SevenNet-l3i5 (machine-learned potential) run on orthorhombic Al2InGaTe3Se [Immm] finished: elastic Debye temperature = 237.6 K
DFT (LDA) run on MoReS4 [C2/m], sheet, 2 layers finished: work function = 4.5 eV
DFT-PBE run on rhombohedral InAlAs2 [R3m], neutral As-site vacancy (V_As) (next to 1 Al and 3 In), 32-site supercell, all Δμ = 0 relative to the elemental phases (remark: doubtful: it includes the strain energy of another functional's geometry) finished: formation energy = 2.1 eV
HSEsol run on CdCr2Se4 [I41/amd] finished: calculated widest gap near the Fermi level = 1.176 eV, calculated gap between filled and empty levels = 1.176 eV, largest spin moment on one atom = 3.172 μB [expt.: CdCr2Se4 (spinel): band gap 1.3 eV (direct)]
SCAN run on α-cristobalite SiO2 [P41212] (remark: doubtful: it includes the strain energy of another functional's geometry) finished: formation energy = -3.1 eV per atom [expt.: formation enthalpy -909 kJ/mol (α-cristobalite, 298 K)]
DFT-PBEsol run on SnGePAs [Cm], neutral Sn-on-P antisite, 36-atom cell finished: density of states within about 0.4 eV of the Fermi level = 0.304 states/eV per atom
MACE-MPA-0+D3(BJ) (machine-learned potential) run on rhombohedral cadmium chloride [R-3m], 2D slab, 4-layer finished: cleavage energy = 0.2 J/m²
DFT-PBE run on BaIn4Si3 [P4/mmm], neutral Si vacancy (5-fold site), 32-atom cell finished: mean outward shift of the defect site's first shell of neighbours = 0.165 Å, largest shift of a host atom = 0.165 Å
DFT-PBEsol run on Cs4SnGeI11Cl [Cm] finished: volume = 41 Å³ per atom
DFT-PBEsol run on hexagonal LuOs3B2 [P6/mmm] finished: density of states within about 0.4 eV of the Fermi level = 0.560 states/eV per atom
DFT-PBEsol run on Al2CO [R3m] finished: formation energy = -1.1 eV per atom
HSE06@PBE run on rhombohedral GeSnSSe [R3m] finished: calculated smallest direct gap = 0.504 eV